Formula, Case, Functional, Nearest W neighbor distance of the F solute [angstrom], Bader charge on the F solute atom [e], Voronoi volume of the F solute [Å^3]
W (bcc) sigma-5 (210)[001] symmetric tilt boundary containing F, "preferred segregation site, areal solute density 1/0.90 nm⁻²", r²SCAN, 2.19, -0.82, 15.0